Computed values

| formula | functional | remark | result |
|---|---|---|---|
| Pd$_{3}$Ir/a-ZrO$_{2}$ gate stack | DFT-r2SCAN | a learned potential made the glass | workfunction of the detached gate metal 4.752 eV; unrelaxed interfacial separation energy per unit area 1.285 J/m2 |
| largely disordered AlPd on amorphous ZrO2 with 2 O/nm² between them | DFT-r2SCAN | a learned potential made the glass | workfunction of the detached gate metal 4.814 eV; unrelaxed interfacial separation energy per unit area 3.406 J/m2 |
| crystalline Re/a-Al$_{2}$O$_{3}$ gate stack | DFT-r2SCAN | a learned potential made the glass | workfunction of the detached gate metal 4.973 eV; unrelaxed interfacial separation energy per unit area 1.773 J/m2 |
| crystalline Zr on amorphous HfO2 with 2 O/nm² between them | DFT-r2SCAN | a learned potential made the glass | workfunction of the detached gate metal 3.765 eV; unrelaxed interfacial separation energy per unit area 3.963 J/m2 |
| NbW on amorphous Al2O3 | DFT-r2SCAN | a learned potential made the glass | workfunction of the detached gate metal 3.822 eV; unrelaxed interfacial separation energy per unit area 2.730 J/m2 |
| crystalline LuZr/a-ZrO$_{2}$ gate stack, with 2 interfacial O atoms per nm² | DFT-r2SCAN | a learned potential made the glass | workfunction of the detached gate metal 3.436 eV; unrelaxed interfacial separation energy per unit area 4.671 J/m2 |
| Co$_{3}$Rh/a-HfO$_{2}$ gate stack | DFT-r2SCAN | a learned potential made the glass | workfunction of the detached gate metal 4.410 eV; unrelaxed interfacial separation energy per unit area 1.920 J/m2 |
| Al$_{3}$Ru/a-ZrO$_{2}$ gate stack | DFT-r2SCAN | a learned potential made the glass | workfunction of the detached gate metal 4.057 eV; unrelaxed interfacial separation energy per unit area 2.256 J/m2 |
| Pb$_{3}$Tc/a-HfO$_{2}$ gate stack | DFT-r2SCAN | a learned potential made the glass | workfunction of the detached gate metal 3.907 eV; unrelaxed interfacial separation energy per unit area 0.263 J/m2 |
| largely disordered Mg$_{3}$Mo/a-HfO$_{2}$ gate stack, with 4.5 interfacial O atoms per nm² | DFT-r2SCAN | a learned potential made the glass | workfunction of the detached gate metal 3.613 eV |
| crystalline Mo$_{3}$WN$_{4}$/a-HfO$_{2}$ gate stack, with 2 interfacial O atoms per nm² | DFT-r2SCAN | a learned potential made the glass | workfunction of the detached gate metal 4.898 eV; unrelaxed interfacial separation energy per unit area 3.215 J/m2 |
| largely disordered PbTa/a-HfO$_{2}$ gate stack, with 2 interfacial O atoms per nm² | DFT-r2SCAN | a learned potential made the glass | workfunction of the detached gate metal 4.498 eV; unrelaxed interfacial separation energy per unit area 1.934 J/m2 |